First-principles data

aminated monoclinic HfO2(001), with 3.8 bridging NH2 and 3.8 bridging OH per nm², surface Hf atom (bonded to 5 O and N, and to O of the adsorbate; 1.2 Å below the adsorbate-free surface's top heavy atom; one of 2 alike) beside reacted HCOOH (split into CHO2 (on Hf) and H (on N)), coverage 0.95 per nm²
functional: PBEsol ΔSCF on r²SCAN+rVV10 geometries
remark: its lab check passed, but had no case like this; the surface is metastable, as it has a lower form; its calibration, in a metal, may not carry over; other products may be lower; less sure for a transition metal in a compound
Hf 4f7/2 core-level binding energy (CLBE, from the surface's pre-adsorption vacuum level, aligned to one measured peak): 20.40 eV